Computed values

Ti2NbVN4 (Pmmm)
functional: PET-OMat-S (machine-learned potential)
bulk modulus: 274 GPa

KPt2S3 (R-3m), neutral Pt-on-S antisite, 24-atom cell, from the pure elements
functional: WC
remark: doubtful: it includes the strain energy of another functional's geometry
formation energy: 3.2 eV

Pb4SnSeTe4 (R3m)
functional: DFT (PBE)
formation energy: -0.4 eV/atom

rutile germanium oxide, substitutional nitrogen on the oxygen site (NO), 1 of 16 replaced
functional: SevenNet-l3i5 (machine-learned potential)
substitution energy: 4.7 eV